Calculated properties

PbSnBr6 in P312; vdW-DF-C09; volume: 34 Å³ per atom